Simulation summary

the gas-phase dissociative ionization e⁻ + FeH(CO) → Fe(CO)⁺ + H + 2 e⁻ by CCSD(T)//ωB97X-D3(BJ) (remark: not checked against measurements) → thermochemical threshold energy at 0 K 9.92 eV
the gas-phase dissociative ionization e⁻ + Al(vinyl)Cl → Al(vinyl)⁺ + Cl + 2 e⁻ by CCSD(T)//ωB97X-D3(BJ) (remark: not checked against measurements) → thermochemical threshold energy at 0 K 11.43 eV
gas-phase dissociative ionization e⁻ + AlMe2(nPr) → AlMe(nPr)⁺ + CH3 + 2 e⁻ by PBE0-D3(BJ)//ωB97X-D3(BJ) (remark: not checked against measurements) → thermochemical threshold energy at 0 K 9.29 eV
gas-phase reaction e + W(CO)(NH$_{3}$) → NH$_{3}$⁺ + W(CO) + 2e by ωB97M-V//ωB97X-D3(BJ) (remark: not checked against measurements; a ground state's spin is unsure) → thermochemical threshold energy at 0 K 11.77 eV
gas-phase dissociative electron attachment e⁻ + AlMe2(OAc) → AlMe(OAc)⁻ + CH3 by B2GP-PLYP-D3(BJ)//ωB97X-D3(BJ) (remark: not checked against measurements) → thermochemical threshold energy at 0 K 2.82 eV
Cl⁺ fragment ion production via e⁻ + TeCl$_{2}$ → TeCl + Cl⁺ + 2e⁻ in the gas phase by B2GP-PLYP-D3(BJ)//ωB97X-D3(BJ) (remark: not checked against measurements) → thermochemical threshold energy at 0 K 15.35 eV
reaction Ru(PF$_{3}$)$_{2}$(g) + e⁻ → Ru(PF$_{3}$)(g) + PF$_{3}$⁻(g) by r2SCAN-D4//ωB97X-D3(BJ) (remark: not checked against measurements; a ground state's spin is unsure) → thermochemical threshold energy at 0 K 2.04 eV
the gas-phase dissociative ionization e⁻ + SnCl4(py) → SnCl4⁺ + pyridine + 2 e⁻, py: pyridine by B2GP-PLYP-D3(BJ)//ωB97X-D3(BJ) (remark: not checked against measurements) → thermochemical threshold energy at 0 K 11.99 eV